Relaxed structures from a DFT study of one impact of a neutral 35 eV Ar atom on a rearranged form of amorphous Si3N4 with F and NH; incident along the normal, aimed at a point 0.1 Å from the highest Si atom, on a line that passes 0.69 Å from F 0.6 Å above the top and 0.10 Å from Si 0.8 Å below the top

They can include metastable forms, forms that only their symmetry keeps from distorting, and reference structures, such as a clean host or a free molecule. Many lattices were held, and may come from another functional. Learned potentials proposed many of the starting structures, and made any amorphous part.

A slab after an impact (10 F, 36 H, 82 N and 62 Si atoms), relaxed in r2SCAN with the first 54 atoms held:
190
Lattice="-10.1355 10.8538 0 -11.3213 -10.8538 0 0 0 22.8" pbc="T T F"
H -9.133 -6.306 2
H -8.54 4.547 2
H -11.556 -6.593 2.169
H -15.703 2.331 2.18
H -4.975 2.331 2.18
H -10.963 4.261 2.169
H -18.052 -3.519 2.398
H -7.324 -3.519 2.398
H -15.069 -2.802 2.417
H -4.34 -2.802 2.417
H -17.973 2.948 2.589
H -7.245 2.948 2.589
H -15.792 -0.397 2.727
H -5.063 -0.397 2.727
H -16.229 4.859 2.786
H -5.5 4.859 2.786
Si -10.314 -6.276 2.898
Si -9.721 4.578 2.898
H -9.366 -2.286 3.009
H -8.773 8.568 3.009
H -11.715 -9.051 3.179
H -11.122 1.802 3.179
N -7.587 -3.935 3.282
N -6.995 6.919 3.282
N -13.239 -4.598 3.483
H -19.083 -0.472 3.474
H -8.355 -0.472 3.474
Si -16.265 1.868 3.478
Si -5.536 1.868 3.478
N -17.746 2.662 3.536
N -7.018 2.662 3.536
N -12.646 6.255 3.483
H -10.863 -1.938 3.608
N -15.983 0.144 3.553
N -5.254 0.144 3.553
H -12.725 0.884 3.606
H -1.996 0.884 3.606
H -10.27 8.916 3.608
N -10.362 -4.662 3.706
Si -14.621 -3.364 3.714
Si -3.893 -3.364 3.714
N -9.769 6.191 3.706
N -13.318 0.096 3.828
N -2.59 0.096 3.828
Si -6.53 -5.104 3.882
Si -9.091 -3.468 3.867
Si -5.938 5.75 3.882
Si -8.498 7.385 3.867
N -11.715 -2.3 4.019
N -11.122 8.554 4.019
N -10.128 -7.307 4.276
N -9.535 3.546 4.276
N -18.792 -0.411 4.433
N -8.064 -0.411 4.433
Si -11.822 -4.002 4.267
Si -11.224 6.854 4.27
Si -11.506 -8.299 4.389
N -5.156 -4.228 4.547
Si -10.85 2.397 4.53
N -12.966 -7.437 4.623
N -15.915 -4.202 4.599
Si -14.776 0.461 4.65
Si -4.036 0.456 4.652
Si -8.429 -7.441 4.803
Si -13.398 -5.763 4.781
N -14.25 -2.136 4.831
N -3.466 -2.147 4.812
Si -12.778 -1.199 4.82
Si -1.995 -1.201 4.817
N -4.357 2.138 4.791
N -15.078 2.162 4.783
N -12.34 3.322 4.766
Si -7.851 3.4 4.787
Si -12.722 5.027 4.803
N -7.418 -6.03 5.129
N -6.931 4.848 5.054
N -8.851 -3.052 5.568
Si -7.771 -1.618 5.628
Si -8.544 0.771 5.618
Si -19.492 0.852 5.578
N -10.267 1.077 5.617
Si -3.102 3.011 5.57
N -8.48 7.821 5.601
N -11.017 -9.347 5.661
N -14.785 -6.164 5.721
N -12.26 -4.872 5.706
Si -18.766 -1.622 5.658
Si -13.863 3.019 5.652
N -11.629 5.978 5.738
N -14.122 4.728 5.824
N -18.476 2.183 6.02
N -7.68 2.216 6.023
N -6.217 -2.135 6.092
Si -15.441 -1.862 6.07
Si -4.533 -1.849 6.127
N -17.195 -1.918 6.184
N -15.058 -0.163 6.244
Si -14.925 6.222 6.224
N -4.112 -0.171 6.27
Si -15.662 -4.765 6.409
N -1.453 -0.648 6.434
N -12.466 -0.47 6.416
N -19.517 -0.41 6.835
N -8.087 -0.367 6.806
N -2.272 2.043 6.805
Si -6.891 5.083 6.765
Si -7.233 -5.85 6.866
N -17.296 -4.431 7.029
Si -10.943 0.065 6.985
Si -11.847 -8.534 7.087
Si -9.208 -3.849 7.146
Si -2.736 0.383 7.136
N -13.305 2.121 7.05
N -15.112 -3.196 7.175
N -4.08 -3.201 7.158
Si -13.756 0.412 7.176
Si -8.843 7.019 7.226
Si -11.901 -5.247 7.316
N -6.177 -4.585 7.262
N -8.49 5.299 7.312
N -8.811 -5.573 7.434
Si -11.498 5.607 7.39
Si -10.141 10.459 7.367
N -11.308 -6.924 7.515
Si -17.817 2.288 7.639
N -16.727 3.576 7.564
N -6.167 3.775 7.574
N -10.816 -3.985 7.721
Si -17.338 -2.871 7.705
Si -6.473 -2.86 7.709
Si -7.061 2.379 7.673
N -10.941 3.979 7.744
N -10.44 -1.359 7.791
N -10.445 6.847 7.946
F -15.437 -5.538 7.958
Si -11.962 2.609 8.094
N -11.368 -9.731 8.236
N -8.156 -2.854 8.186
Si -18.263 -0.459 8.249
N -17.161 0.84 8.168
N -7.766 8.047 8.242
Si -7.249 -0.244 8.275
N -10.981 1.21 8.329
H -5.475 4.039 8.268
Si -9.314 4.155 8.345
N -12.95 5.647 8.335
Si -9.785 -6.701 8.353
N -6.188 1.09 8.369
H -16.133 3.74 8.374
N -13.138 -5.042 8.455
Si -14.13 -3.649 8.559
Si -11.351 -2.6 8.605
N -8.552 2.612 8.593
N -10.144 9.347 8.579
N -9.063 -8.256 8.678
H -13.622 -5.897 8.705
N -5.989 -1.408 8.652
N -3.322 0.117 8.718
Si -13.651 7.141 8.709
N -16.941 -1.536 8.779
N -14.332 0.11 8.774
N -12.99 -2.442 8.854
Si -9.224 -1.655 8.991
H -13.347 -1.502 9.029
Si -5.002 -0.003 9.046
Si -16.011 -0.102 9.073
H -12.919 4.978 9.105
Si -10.837 7.945 9.21
Si -9.5 1.326 9.29
Si -10.049 -9.54 9.363
N -8.542 -0.13 9.412
Si -8.707 9.016 9.443
H -2.76 0.354 9.53
F -12.673 2.939 9.508
N -19.351 -0.23 9.566
H -13.855 0.535 9.569
N -12.484 8.007 9.591
F -4.737 -3.862 9.738
F -10.116 -6.075 9.783
F -15.114 -3.69 9.812
F -9.393 4.843 9.796
N -10.335 -2.42 10.008
H -2.636 -2.154 10.277
N -9.624 8.014 10.491
F -4.983 0.161 10.631
F -16.088 0.276 10.618
H -10.148 -3.162 10.673
F -9.961 1.759 10.747
F -10.587 -9.078 10.778
H -9.293 7.23 11.041
